Calculated properties

With r²SCAN+rVV10, we obtain for the reaction Si-O + H2O → Si-OH + H-O of one molecule with one Si-O bond in amorphous SiO2 (lowest found in a search over such bonds) (remark: barely checked against measurements; a learned potential made the glass; probably about 0.2 eV too low, to judge by coupled cluster on molecules; the attacked bond doesn't fully break) a TS energy (relative to the isolated molecule and bare glass) of 0.35 eV.